Simulation summary

At the HISS level, Zr6InC (R-3) shows a density of states within about 0.4 eV of the Fermi energy of 0.575 states/eV per atom.

According to HSE06, SrRu2BGe2 (P4/mmm) has a density of states within about 0.4 eV of the Fermi energy of 0.269 states/eV per atom.

At the HSE06 level, a Ti_Zr center (next to 3 Ir and 4 P) in Zr2IrP (P-1) (1 in 16) shows a density of states within about 0.4 eV of the Fermi energy of 0.487 states/eV per atom.

According to vdW-DF3-opt2, Ge7Si2C3 (Cm) has a density of states within about 0.4 eV of the Fermi energy of 0.065 states/eV per atom.

According to r2SCAN, LaFeIn5 (P4/mmm) (remark: not the ground state) has a density of states within about 0.4 eV of the Fermi energy of 0.535 states/eV per atom, a spin polarization near the Fermi level of -19.21 % and a largest atomic spin magnetic moment of 2.544 μB.

At the r2SCAN+SOC level, La4RhPtTe2 (P2/m) shows a density of states within about 0.4 eV of the Fermi energy of 0.588 states/eV per atom.

At the HSE06 level, Hf2WTiC4 (R3m) shows a density of states within about 0.4 eV of the Fermi energy of 0.178 states/eV per atom.

According to LDA, a Si_As center in B2 UAs (1 in 16) has a density of states within about 0.4 eV of the Fermi energy of 2.544 states/eV per atom, a spin polarization near the Fermi level of 65.50 %, a M_tot per cell of 36.46 μB and a largest atomic spin magnetic moment of 1.904 μB.

At the HISS level, La2Pd3AlSi4 (P-4m2) shows a density of states within about 0.4 eV of the Fermi energy of 0.251 states/eV per atom.

According to HSE06, a neutral Nb vacancy in ScNbPd6 (P4/mmm) (32-atom cell) has a density of states within about 0.4 eV of the Fermi energy of 0.270 states/eV per atom.

At the HSE06 level, a Ti_Au× center in Ti6PtAu (Pm-3) (32-atom cell) shows a density of states within about 0.4 eV of the Fermi energy of 0.836 states/eV per atom.

At the PBEsol level, a neutral As-on-P antisite in Al2PAs (R-3m) (32-atom cell) shows a density of states within about 0.4 eV of the Fermi energy of 0.332 states/eV per atom.

According to LDA, Ti8FeCoRh2 (I4/mmm) has a density of states within about 0.4 eV of the Fermi energy of 0.950 states/eV per atom.

At the PBEsol level, a Li_i× center in Mn3TeO8 (P2) (24-atom cell) shows a density of states within about 0.4 eV of the Fermi energy of 0.419 states/eV per atom, a spin polarization near the Fermi level of -17.27 %, a M_tot per cell of 18.83 μB and a largest atomic spin magnetic moment of 2.782 μB.

According to PBEsol, a Ni_Cu center in V4AuCuC2 (P-6m2) (1 in 4) has a density of states within about 0.4 eV of the Fermi energy of 0.660 states/eV per atom.

At the r2SCAN level, a V_C× center (site 4 of 4) in Zr6NbC7 (R-3m) (42-atom cell) shows a density of states within about 0.4 eV of the Fermi energy of 0.216 states/eV per atom.

At the PBEsol level, a H_i× center in La2ScZn (P4mm) (32-atom cell) shows a density of states within about 0.4 eV of the Fermi energy of 1.133 states/eV per atom.

At the BEEF-vdW level, In substituting for Sn (4-fold site) in Ca2Pt4ZnSn3 (C222) (1 in 9) shows a density of states within about 0.4 eV of the Fermi energy of 0.496 states/eV per atom.

According to HSE06, Au4Ag2Cd3 (C2/m) has a density of states within about 0.4 eV of the Fermi energy of 0.239 states/eV per atom.

According to HSE06, Si substituting for Ge in Zr3PdAl3Ge2 (P31m) (1 in 6) has a density of states within about 0.4 eV of the Fermi energy of 0.480 states/eV per atom.

According to HSE06, an In_Si center in Ta5B2Si (Fmmm) (1 in 4) has a density of states within about 0.4 eV of the Fermi energy of 0.280 states/eV per atom.

At the HSE06 level, Y2RuNi3Ga4 (P-4m2) shows a density of states within about 0.4 eV of the Fermi energy of 0.421 states/eV per atom.

At the PBEsol level, In3Ga3N4As2 (P3m1) shows a density of states within about 0.4 eV of the Fermi energy of 0.172 states/eV per atom.

According to HSEsol+SOC, a neutral Co-on-Ta antisite in TiTaCo2Al4 (Pmm2) (32-atom cell) has a density of states within about 0.4 eV of the Fermi energy of 0.326 states/eV per atom.

At the r2SCAN level, a V_Cr× center in CeCr2CSi2 (P4/mmm) (24-atom cell) shows a density of states within about 0.4 eV of the Fermi energy of 0.919 states/eV per atom.

According to PBEsol, Pb substituting for Ga in Hf5Ga (Cmmm) (1 in 6) has a density of states within about 0.4 eV of the Fermi energy of 1.010 states/eV per atom.

According to PBEsol, Re substituting for Mo (site 6 of 7) in Nb3Mo13 (Amm2) (1 in 26) has a density of states within about 0.4 eV of the Fermi energy of 0.569 states/eV per atom.

At the r2SCAN level, HfTi2TaN4 (P3m1) shows a density of states within about 0.4 eV of the Fermi energy of 0.365 states/eV per atom.

According to optB86b-vdW, a Si_Al center (next to 6 Al, 4 Cu and 4 Rh) in RhCu2Al3 (P4/mmm) (1 in 12) has a density of states within about 0.4 eV of the Fermi energy of 0.336 states/eV per atom.

According to PBEsol, a H_i× center in SrMgCu2Si2 (P-3m1) (24-atom cell) has a density of states within about 0.4 eV of the Fermi energy of 0.352 states/eV per atom.

At the PBEsol level, a neutral Mg interstitial in BaMgAg (I4/mmm) (30-atom cell) shows a density of states within about 0.4 eV of the Fermi energy of 0.771 states/eV per atom.

At the HSE06 level, a Mn_V× center (next to 1 Cr, 4 Mn and 9 V) in V4CrMn (P4/mmm) (24-atom cell) shows a density of states within about 0.4 eV of the Fermi energy of 0.601 states/eV per atom.